Simulation summary

monoclinic Ba<sub>6</sub>SSe<sub>3</sub>Te<sub>2</sub> (space group C2/m) by r²SCAN -> lowest optical phonon at the zone centre (negative if imaginary) 41.44 cm⁻¹, mean lattice thermal conductivity at 300 K 2.522 W/(m K), mean lattice thermal conductivity at 300 K with a single isotope of each element 2.540 W/(m K)
monoclinic Bi<sub>2</sub>In<sub>2</sub>Sn (space group C2/m), (100)-plane biaxial strain: +1% by GGA-PBEsol -> lowest optical phonon at the zone centre (negative if imaginary) 19.66 cm⁻¹
monoclinic As<sub>2</sub>O<sub>8</sub>SrZr (space group C2/m), under 12 GPa pressure by r²SCAN -> lowest optical phonon at the zone centre (negative if imaginary) -70.34 cm⁻¹, mean electronic relative permittivity 3.440, long-wavelength refractive index (mean over directions) 1.855
L10 NiFe (space group P4/mmm), +3% uniaxial strain along [100] by optPBE-vdW -> lowest optical phonon at the zone centre (negative if imaginary) 194.6 cm⁻¹
SrAg5 (space group F-43m), at 1.5 GPa by HISS -> lowest optical phonon at the zone centre (negative if imaginary) 53.93 cm⁻¹
tetragonal Co<sub>4</sub>MoTi<sub>5</sub> (space group P4/mmm), (110)-plane biaxial strain: +0.75% by EAM (force field) -> lowest optical phonon at the zone centre (negative if imaginary) 72.35 cm⁻¹
orthorhombic As<sub>4</sub>B<sub>2</sub>GaIn (space group Amm2) by DFT-LDA -> lowest optical phonon at the zone centre (negative if imaginary) 48.59 cm⁻¹
tetragonal AgBaSiZn<sub>2</sub> (space group I4mm) by PET-OMAD-S (machine-learned potential) -> lowest optical phonon at the zone centre (negative if imaginary) 79.63 cm⁻¹